Compound	Case	Method	Remark	Mean energy of the third-lowest Ti d level in the conduction band (above the valence band edge) [eV]	Bottom of the third-lowest Ti d level in the conduction band (above the valence band edge) [eV]	Top of the third-lowest Ti d level in the conduction band (above the valence band edge) [eV]	Filling of the third-lowest Ti d level in the conduction band [%]	Share on Ti of the third-lowest Ti d level in the conduction band [%]
Ti-doped InGaZnO₄ (R3m, 4% of Zn sites, 4.9×10²⁰ cm⁻³)	Ga/Zn layer-ordered crystal, periodic neutral dopants, pristine r2SCAN cell, no SOC	TASK on r2SCAN geometries	not checked against measurements	5.73	5.39	5.95	0.0	38